Computed values

crystal, space group, system, theory, volume [Å³ per atom]
trigonal ordered Ge0.625Si0.375, "P3m1, #156", +2% biaxial strain parallel to (0001), Tersoff (force field), 22.3